Simulation summary

According to HSE06, an O vacancy with added N near the interface of orthorhombic Hf0.5Zr0.5O2(100) on amorphous SiO2 (0.3 Å from interface 1, on the orthorhombic Hf₀.₅Zr₀.₅O₂ side) (remark: one site in one model; shallow levels aren't counted; the passivant doesn't stay bonded at the defect; includes a wider rearrangement of the stack) has a stable charge state with the Fermi level at the VBM of orthorhombic Hf₀.₅Zr₀.₅O₂ of 4 e and a lowest-energy charge state with the Fermi level at the conduction-band minimum of orthorhombic Hf₀.₅Zr₀.₅O₂ of -1 e.